Computed values

rev-vdW-DF2//r²SCAN+rVV10 run on Ge(100)-p(2×2) + 1.6 HF/nm², adsorbed on the bare buckled-dimer surface, 1.28 nm² surface cell (remark: r2SCAN+rVV10 missed its lab check on level shifts) finished: shift of the vacuum level from the unmodified surface, relative to the potential deep in the slab = 0.58 eV
r²SCAN+rVV10 run on clean Si-Co-Si trilayer-terminated CoSi2(111), surface Si atom (bonded to 3 Co and 2 Si, and to N of the adsorbate; 0.1 Å above the adsorbate-free surface's top heavy atom; one of 3 alike) beside intact adsorbed Zr(NMe2)4, coverage 0.91 × 10¹⁴ cm⁻² finished: d_min(Si–Co) = 2.26 angstrom, longest Si–Co bond = 2.30 angstrom, shortest Si–Si bond = 2.58 angstrom, largest bond length d(Si–Si) = 2.60 angstrom, silicon–nitrogen bond distance to the adsorbate = 1.86 angstrom
PBEsol on rescaled r²SCAN geometries run on hexagonal Pd2Si [No. 189], freestanding 0.56-nm-diameter nanowire oriented along the [0001] direction, 6 atoms per unit cell, composition Pd4Si2 (remark: not checked against measurements; partly reconstructed from the ideal cut) finished: energy ΔE above the bulk crystalline phase (T = 0 K) = 1.181 eV per atom, surface excess energy based on nominal area at 0 K = 1.88 J/m²
LDA on r²SCAN+rVV10 geometries run on a free-standing (011) film of 3 cation layers cut from non-polar orthorhombic (Pbcn) Hf0.5Zr0.5O2, indexed on a 4.9 × 5.7 × 5.2 Å cell, Hf and Zr in alternate planes, bare (remark: not checked against measurements) finished: ΔE_bulk of the parent phase relative to the m-phase (P21/c) = 194.4 meV per cation
r²SCAN+rVV10 run on bilayer of MoSSe (S-Mo-Se from the bottom) on MoSSe (Se-Mo-S from the bottom) midway between AbA BcB and AbA CaC stacking, registry given bottom first, anions in caps, applied Ez = D/ε0 with z pointing up, frozen ions (remark: not checked against measurements) finished: relative energy with respect to AbA BcB stacking at a field of -2 V/nm = 16.48 meV per unit cell, relative energy with respect to AbA BcB stacking at a field of -1 V/nm = 16.16 meV per unit cell, relative energy with respect to AbA BcB stacking at a field of -0.4 V/nm = 15.97 meV per unit cell, relative energy with respect to AbA BcB stacking at a field of 0 V/nm = 15.84 meV per unit cell, relative energy with respect to AbA BcB stacking at a field of 0.4 V/nm = 15.70 meV per unit cell, relative energy with respect to AbA BcB stacking at a field of 1 V/nm = 15.50 meV per unit cell
r²SCAN on r²SCAN+rVV10 geometries run on bare a-InGaZnO4, reacted Si2H6 (split into H3OSi (with O from the slab, with no bond to the surface) and SiH3 (on O)), coverage 0.86 × 10¹⁴ cm⁻² (remark: one small patch, and a learned potential made the glass; other products may be lower) finished: change in vacuum level on adsorption (after minus before) = -0.39 eV
ωB97M-V//ωB97X-D3(BJ) run on gas-phase dissociation TiCp(OMe)2⁺ → Ti(OMe)2 + Cp⁺ (remark: not checked against measurements) finished: dissociation energy (T = 0 K) = 5.83 eV
ωB97M-V without VV10//ωB97X-D3(BJ) run on gaseous H2NO, name: aminoxyl radical finished: electric dipole moment = 3.06 D
r²SCAN with HSE06 band edges run on diamond cubic Si [No. 227], interstitial Zn (Zn_i) (remark: a lower state may be missing; a further charge may be stable; a charge may not be stable) finished: maximum stable charge state, q_max = 2 e
ωB97M-V//ωB97X-D3(BJ) run on gaseous GeCl3(OSiH3), name: trichloro(siloxy)germane (remark: not checked against measurements) finished: vertical ionisation energy (VIE) = 11.52 eV, E(neutral) − E(anion) with both at the neutral equilibrium geometry = 0.25 eV, adiabatic EA = 1.80 eV, anion vertical detachment energy = 3.61 eV
harmonic transition-state theory on r²SCAN+rVV10//rev-vdW-DF2 run on reaction Al(dmap)(CH3)* → Al(CH3)* + dmap* on Ni(111), dmap: 1-dimethylamino-2-propoxide (remark: the same calculation in rev-vdW-DF2 missed its lab check on barriers) finished: log10 kf(200 °C) in s⁻¹ = 6.6, log10 kf(300 °C) in s⁻¹ = 7.6, log10 kf(400 °C) in s⁻¹ = 8.4, 300 °C reverse rate constant per site at unit coverages, log10(k/s⁻¹) = 7.9
transition-state theory with Eckart tunneling on PW6B95-D3(BJ)//ωB97X-D3(BJ) run on gas-phase reaction Mo(MeCp)(CO)(NO) + cyclo[NHSiH2NHSiH2] → MoH(cyclo[NSiH2NHSiH2])(MeCp)(CO)(NO), second reactant: a molecular model of a silazane ring of two Si; surface modeled: silicon nitride (remark: not checked against measurements; a structure keeps a stray imaginary mode; overstated, as the saddle lies below the reactants; the pair may be trapped as a complex) finished: log10 of the high-pressure-limit rate constant (cm³ molecule⁻¹ s⁻¹) at 100 °C = -13.1, log10 of the high-pressure-limit rate constant (cm³ molecule⁻¹ s⁻¹) at 200 °C = -13.6, log10 of the high-pressure-limit rate constant (cm³ molecule⁻¹ s⁻¹) at 300 °C = -13.8, log10 of the high-pressure-limit rate constant (cm³ molecule⁻¹ s⁻¹) at 400 °C = -14.0
LAK on r²SCAN geometries run on R3m-phase InGaZnO4 doped on the Ga site at Ce/(Ce + Ga) = 25 at.% (3.1×10²¹ Ce atoms/cm³), crystal with separate Ga and Zn layers, neutral dopants in a periodic supercell, undoped r2SCAN lattice parameters, without SOC (remark: not checked against measurements; dopant states pin the Fermi level, so the carrier count is an estimate) finished: mean energy of the second-lowest minority-spin Ce f level in the conduction band (above the valence band edge) = 4.83 eV, bottom of the second-lowest minority-spin Ce f level in the conduction band (above the valence band edge) = 4.26 eV, top of the second-lowest minority-spin Ce f level in the conduction band (above the valence band edge) = 7.60 eV, filling of the second-lowest minority-spin Ce f level in the conduction band = 0.0 %, share on Ce of the second-lowest minority-spin Ce f level in the conduction band = 86 %
r²SCAN run on trigonal In3Pd2 [No. 164] finished: unit-cell parameter a = 4.5623 angstrom, lattice parameter c = 5.5406 angstrom [measured: a = 4.53, c = 5.5 Å (D5_13 type)]
r²SCAN+rVV10 run on adsorbate-free Ir (111) facet, N atom (in C6H18N3Sn; bonded to 2 C and Sn) of reacted Sn(NMe2)4 (split into C6H18N3Sn (on Ir) and C2H6N (on Ir)), coverage 0.98 × 10¹⁴ cm⁻² (remark: other products may be lower) finished: N–C bond length = 1.45 angstrom, N–Sn bond length = 2.06 angstrom, vertical offset Δz from the highest non-H atom of the pre-adsorption surface = 4.4 angstrom
r²SCAN run on alpha-Al2O3, O self-interstitial (O_i), net charge 0 e finished: Bader atomic charge at a single O site (distance to defect centre: 0.0 Å) = -0.89 e, Bader atomic charge at a single O site (distance to defect centre: 1.5 Å) = -0.89 e, Bader atomic charge at a single Al site (distance to defect centre: 1.8 Å) = 2.52 e, Bader atomic charge at a single Al site (distance to defect centre: 1.9 Å) = 2.51 e, Bader atomic charge at a single O site (distance to defect centre: 2.2 Å) = -1.65 e, Bader atomic charge at a single Al site (distance to defect centre: 2.3 Å) = 2.52 e
HSE run on 2H-MoS2, La incorporated on the Mo sublattice (La_Mo) (remark: the carriers may be the host's own; not converged with the cell's size; less sure for a partly filled d or f shell; not checked against measurements) finished: (1-/0) charge transition level above the VBM = 0.31 eV, (1-/0) charge transition level below the CBM = 1.14 eV, (2-/1-) charge transition level above the VBM = 0.69 eV, (2-/1-) charge transition level below the CBM = 0.76 eV
HSE06 on r²SCAN geometries run on amorphous 1:3:6 indium-gallium-zinc oxide, H atom (neighbours Zn at 1.70 Å (which has 4 O), In at 2.30 Å (4 O); nearest O at 2.31 and 2.46 Å) at interstitial H (charge 0; as H on metal; nearest metals Zn at 1.7 Å, In at 2.3 Å, Zn at 2.5 Å, Ga at 2.6 Å and Ga at 3.2 Å) (remark: a learned potential made the glass; the structure isn't a minimum in HSE06; this form is never the stable one in HSE06) finished: one-third of the trace of the ¹H hyperfine tensor = 898 MHz, ¹H hyperfine interaction along the principal axis of weakest coupling = 896 MHz, principal value of A(¹H) with the second-largest magnitude = 897 MHz, principal ¹H hyperfine coupling constant of greatest magnitude = 899 MHz
rev-vdW-DF2 with HSE06 band edges run on 2H-WSe2 [No. 194], Pb incorporated on the W sublattice (Pb_W), μi = μi(pure element) for every species (remark: not checked against measurements) finished: formation energy with the Fermi level at midgap = 4.97 eV, most stable charge state with the Fermi level at midgap = -1 e
transition-state theory on rev-vdW-DF2//r²SCAN+rVV10 run on clean TiN (100) facet, reaction RuCp2 → C10H9Ru* + H* (by C-H scission, on the surface's metal atoms; RuCp2 = bis(cyclopentadienyl)ruthenium) at a full inhibitor layer of bis(dimethylamino)dimethylsilane (bound by SiMe2(NMe2)2 → SiC4H12N* + C2H6N*; 1.1 per nm²), less one molecule per cell,, 1.78 nm² surface unit cell, gas-phase pressure of 10 Pa (remark: not checked against measurements; an unconfirmed saddle; assumes that the H is carried off; other bonds change too; with estimated vibrations) finished: log10 of net reaction events per site per second at 150 °C, disregarding competing reactions = -2.4, log10 of net reaction events per site per second at 250 °C, disregarding competing reactions = -1.9, log10 of net reaction events per site per second at 350 °C, disregarding competing reactions = -1.5
optB88-vdW//rev-vdW-DF2 run on Al(acac) adsorbed on Al/Rh-terminated RhAl(110), acac: acetylacetonate (remark: the same calculation in rev-vdW-DF2 missed its lab check) finished: formation energy (reference phases: Al(s), CH4(g), H2O(g), H2(g)) = 1.65 eV
PBE0-D3(BJ)//ωB97X-D3(BJ) run on gas-phase dissociative electron attachment e⁻ + Ni(EtCp)H → Ni(EtCp) + H⁻ (remark: not checked against measurements) finished: thermodynamic threshold (T = 0 K) = 2.30 eV
rev-vdW-DF2 run on reaction Si3H8* + I* → SiH3SiH2SiH2* + HI* on Si-terminated ZrSi2(021) (axes c < a < b) (remark: this method missed its lab check; a pose with a barely broken bond is lower; the barrier may be too low, as DFT didn't follow the whole path) finished: barrier height from the separately adsorbed reactants = 1.46 eV
r²SCAN run on cubic PbTe(1 1 0) slab [No. 225], 16.2 Å slab, relaxed in the 1×1 cell, cut between atomic planes 2.31 Å apart, with Pb and Te outermost on both sides, on one of the slab's two faces, for the Pb atom 0.24 Å below the outermost atom finished: outward relaxation relative to the bulk-terminated position = -0.19 angstrom, displacement parallel to the surface from the ideal bulk site = 0.22 angstrom, q_Bader = 0.70 e, minimum Pb-Te distance = 3.069 angstrom